[r2SCAN+rVV10] antipolar Pbca HfO2 (100) slab in vacuum (6 cation layers), 10.0 × 5.2 × 5.0 Å cell setting, bare surfaces, lateral lattice parameters relaxed, areas from the unrelaxed slab (remark: not checked against measurements; the k-mesh can miss a band edge): E_vac − E_VBM averaged over both surfaces = 7.49 eV, EA (average of both surfaces) = 3.20 eV, computed band gap E_g (counting any surface states) = 4.29 eV
[one-shot HSE06 on r2SCAN+rVV10 orbitals and geometries] unsupported 4-cation-layer (010) slab cleaved from ferroelectric o-ZrO2 (Pca21), bare slab, in-plane cell relaxed, areas taken before relaxation, polar axis [001] (remark: this method missed its lab check; the k-mesh can miss a band edge): IE from the bulk valence band edge (two-face mean) = 8.55 eV
[one-shot HSE06 on r2SCAN+rVV10 orbitals and geometries] unsupported 4-cation-layer (100) slab cleaved from ferroelectric o-Hf0.5Zr0.5O2 (Pca21), clean slab, c as the polar axis, Hf layers alternating with Zr layers (remark: this method missed its lab check; it may have no barrier to the lower form; only metastable; the k-mesh can miss a band edge): bulk-referenced IP on the positive side of the polarization = 8.53 eV, E_vac − E_VBM(bulk) at the negative polar surface = 8.58 eV